Computed values

r2SCAN+rVV10 gives the reaction O-AlMe(OiPr)* + NH2 → O-AlMe(OCMe2)* + NH3 (hydrogen abstraction by a radical; following O-H* + AlMe2(OiPr) → O-AlMe(OiPr)* + CH4; the grafted Al is bonded to one O and one OH of the surface) on (101)-oriented alpha-cristobalite SiO2 with a silanol number of 4.9 OH/nm2 (all single silanols) (A_cell = 1.63 nm²) (remark: the saddle may be that of another motion; so low a frequency is only rough) a transition-state ν_imag (lower bound) of 102 cm-1.
r2SCAN+rVV10 gives the etch step *AlCl + Cl2(g) → *AlCl-Cl + Cl (on 1 Al), where Cl is shared with Al (Cl2 splitting its Cl-Cl bond; once the site has reacted with 1 Cl2) on clean AlN(10-10) surface (A_cell = 0.93 nm²) (remark: the saddle covers only a later part of the step; so low a frequency is only rough) a transition-state imaginary frequency ν‡ (lower limit) of 63 cm-1.